DFT results

CoCl₂⁺ + PH₃ + 2e⁻ channel in electron ionization of gas-phase CoCl₂(PH₃) by CCSD(T)//ωB97X-D3(BJ) (remark: not checked against measurements) -> 0 K thermochemical limit for the reaction 11.28 eV
CHCHCHCHCCHC* on Ru(101̄1) by optB88-vdW//rev-vdW-DF2 (remark: the same calculation in rev-vdW-DF2 missed its lab check) -> formation energy (reference species: CH₄(g), H₂(g)) 5.58 eV